DFT results

HfV2Si3 in Cmmm by PBEsol → E_form -0.37 eV/atom
Ga₂AlInAsSb₃ in Cm by MACE-MPA-0 (machine-learned potential) → E_form -0.18 eV/atom
In₂CuSn₃ in P6₃/mmc by PBEsol → E_form 0.03 eV/atom
Ir4GeSi in P-6m2 by PBEsol (remark: doubtful: it includes the strain energy of another functional's geometry) → E_form -0.16 eV/atom
Sr₂RuSnO₆ in P4/mbm by TPSS (remark: doubtful: it includes the strain energy of another functional's geometry) → E_form -2.08 eV/atom
CoPd in P6̄m2 by PBEsol → E_form 0.11 eV/atom
InAgO in Cmme by PBE → E_form -0.30 eV/atom
In₂GaAlO₆ in Cm by LDA (remark: doubtful: it includes the strain energy of another functional's geometry) → E_form -2.16 eV/atom
CaSSe₄ in Pmn2₁ by rev-vdW-DF2 → E_form -0.43 eV/atom
alpha-quartz GeO2 in P3121 by MACE-MPA-0 (machine-learned potential) → E_form -1.79 eV/atom [lab value: formation enthalpy -551 kJ/mol, or -1.904 eV/atom (hexagonal, 298 K)]
BaAl2HfO6 in P4/mmm by PBE → E_form -2.86 eV/atom
Mn₃IrP in P4̄m2 by PBEsol (remark: doubtful: it includes the strain energy of another functional's geometry) → E_form 0.27 eV/atom
SrCaZr₂O₆ in Imm2 by SevenNet-0+D3(BJ) (machine-learned potential) → E_form -3.35 eV/atom
Nb₂Si₃C₅ in R3m by AM05 (remark: doubtful: it includes the strain energy of another functional's geometry) → E_form 0.09 eV/atom
YScIn₄N₆ in Cm by PET-OMAD-S (machine-learned potential) → E_form -0.57 eV/atom
Ta4C3 in R3m by MACE-MPA-0 (machine-learned potential) → E_form -0.62 eV/atom